Calculated properties

Task: estimate the r²SCAN shifted to the HSE06 gap + SOC result for BiHSr2 in No. 129.
Answer: refractive index perpendicular to the c axis at 589 nm 3.78 and c-axis refractive index at 589 nm 3.85

Task: estimate the DFT (r2SCAN) result for InIr2Nb2Sb in No. 122.
Answer: size of the In NMR quadrupolar coupling CQ 12.5 MHz, position of the highest-frequency peak in the indium NQR spectrum 2.08 MHz, EFG Vzz (Sb) 0.96 ×10²¹ V/m², EFG asymmetry (Sb) 0.00, size of the Sb NMR quadrupolar coupling CQ 12.6 MHz and position of the highest-frequency peak in the antimony NQR spectrum 3.79 MHz

Task: estimate the r²SCAN+U result for Ba6Fe4O15Y2 in No. 13.
Answer: occupation n_2p per O atom 5.2 and normalized first moment of the occupied O 2p projected density of states about the VBM -1.97 eV

Q: What does r²SCAN+rVV10 give for C9H10N4O3 in No. 2?
A: The effective hole mass parallel to a is 2.6 m₀.

Q: What does DFT (r2SCAN) give for FeLiN in No. 62?
A: The Weiss temperature is -1600 K.

Q: What does DFT (r2SCAN) give for Ge2Ni3S2 in No. 166?
A: The unscreened Drude ħω_p is 3.11 eV, the unscreened plasma energy (minimum over polarisation directions) is 2.89 eV, the lowest plasmon energy is 20.21 eV, the absorptance averaged over the solar spectrum in the opaque limit is 46 %, the visible light transmission (VLT) through a 10 nm film is 26 % and the bandwidth of hyperbolic dispersion is 0.00 eV.

Q: What does DFT (r2SCAN) give for ErRh2Ge2 in I4/mmm?
A: The ρλ product along the least favorable axis is 20.5 ×10⁻¹⁶ Ω m².

Q: What does r²SCAN+rVV10 give for C9H10NO12Pr in No. 2?
A: The hole effective mass at 7° from the b axis is 4.7 m₀ and the effective hole mass along a direction 12° from the a axis is 38 m₀.

Q: What does DFT (r2SCAN) give for CdGd2Pd2 in No. 127 (remark: metallic, and in good metals electrons carry most of the heat)?
A: The Pugh's ratio B/G is 2.90, the longitudinal sound velocity vL is 3.62 km s⁻¹, the vt is 1.76 km s⁻¹, the mean sound velocity vm is 1.98 km s⁻¹, the Debye characteristic temperature is 209 K and the minimum lattice thermal conductivity κ_min is 0.50 W m⁻¹ K⁻¹.

Task: estimate the hybrid DFT (HSE06) result for Ce8S17Ti in No. 12.
Answer: calculated Eg 0.18 eV

Q: What does DFT (r2SCAN) give for Rh5Ti4Y in No. 123?
A: The C11 is 199 GPa, the C12 is 177 GPa, the C13 is 126 GPa, the C33 is 307 GPa, the C44 is 48.5 GPa and the C66 is 56.2 GPa.

Task: estimate the DFT (r2SCAN) result for AgLa3Rh in No. 63.
Answer: ρλ product along the least favorable axis 26.0 ×10⁻¹⁶ Ω m²